First-principles data

Task: estimate the rigid-ion Morse (force field) result for cubic strontium titanate.
Answer: v$_L$ (polycrystal) 7.676 km/s, aggregate shear-wave velocity V$_S$ 4.368 km/s and Θ$_D$ (elastic) 630.2 K
As measured, it has a longitudinal speed of sound of 8.03 km/s (perovskite, isotropic aggregate), a transverse speed of sound of 4.78 km/s (perovskite structure, polycrystal) and a Debye temperature of 490 K.